Computed values

Compound, Symmetry, Theory, Remark, Result
KBr2F8, #12, r2SCAN+rVV10, "has imaginary modes; may be too low, without LO-TO splitting", highest phonon frequency 607 cm-1
MnPtPaO6, C2/c, r²SCAN, -, mean on site force constant (Mn) 224 N/m; mean on site force constant (Pt) 591 N/m; mean on site force constant (Pa) 419 N/m; mean on site force constant (O) 196 N/m